DFT results

crystal & symmetry & method & remark & formation energy [eV per atom] \\
\hline
BaMg3Ga2 & C2/m & DFT (PBEsol) & - & -0.3 \\
Ba2N2F & No. 15 & hybrid DFT (HSE06) & doubtful: it includes the strain energy of another functional's geometry & -1.5 \\
TiGaAl & I41/amd & DFT (PBEsol) & - & -0.5 \\
Nb3WS8 & No. 166 & r2SCAN+D3(BJ) & - & -1.1 \\